DFT results

Crystal & Theory & Remark & Result \\
\hline
ZnSb(010)/InP(110) & r2SCAN+rVV10 & - & work of separation per unit area 0.944 J/m2; shortest interatomic distance across the interface 2.31 Å; interfacial dipole energy -0.292 eV \\
Al(111)/AcH$_2$(111) & r2SCAN+rVV10 & - & work of separation per unit area 1.46 J/m2; shortest interatomic distance across the interface 1.93 Å; interfacial contact potential 1.72 eV \\
KYS$_2$(0001)/BaSnO$_3$(100), coincidence cell 3 & r2SCAN+rVV10 & - & work of separation per unit area 0.705 J/m2; shortest interatomic distance across the interface 2.70 Å; interfacial dipole energy -2.41 eV \\
ErSb(100)/MoO$_3$(100) & r2SCAN+rVV10 & this method failed a lab check: work of separation & work of separation per unit area 0.958 J/m2 \\